Crystal & Case & Theory & Remark & Change in vacuum level on adsorption (after minus before) [eV] \\
\hline
amorphous SiO₂ with 4.1 OH groups/nm² & intact adsorbed 3-hexyne, coverage 0.69 per nm² & r2SCAN on r2SCAN+rVV10 geometries & one small patch, and a learned potential made the glass; the surface is metastable, as it has a lower form & -0.22 \\